- Hf₂Ti₂VN₅ (C2/m): DFT (PBEsol) calculated bandgap energy 0.00 eV
- wurtzite gallium nitride (P6₃mc), +0.5% [11-20] uniaxial strain: DFT (PBEsol) lowest zone-centre optic mode frequency (negative when imaginary) 136.3 cm⁻¹, average ε∞ 5.914, direction-averaged n(0) 2.432 [lab value: unstrained GaN (wurtzite, P63mc): electronic permittivity 5.2 (averaged over three Cartesian directions), refractive index 2.5]
- B₃Al₃N₅P (P3m1): PET-MAD-S 1.6 (machine-learned potential) atomic volume 9.4 Å3/atom
- Sc₃Fe₂AlO₉ (Cmmm): DFT (PBEsol) formation enthalpy -2.31 eV/atom
- TiCu₃O₄ (P2/m): HSE06 hybrid DFT largest atomic spin magnetic moment 0.724 Bohr magnetons
- La₂Co₂O₃Se₂ (I4/mmm), FM: DFT (PBE) net magnetization 0.65 μB/atom
- NaLiFeF₅ (P-1): r2SCAN meta-GGA net magnetization 0.00 μB/atom
- SrCuZnGe₂ (I-4m2), biaxially strained by +1.5% in the (001) plane: DFT (PBEsol) cell length a 4.279 Å, c 10.37 Å, ρ 6.330 g/cc, mean nearest-neighbour distance 2.671 Å, shortest bond length from Cu to its first coordination sphere 2.519 Å, longest Cu–neighbour distance in the first coordination sphere 2.519 Å